Computed values

| compound | symmetry | theory | magnetic moment [μB/atom] |
|---|---|---|---|
| Y4AlSe2 | I4/mmm | DFT (r2SCAN) | 0.00 |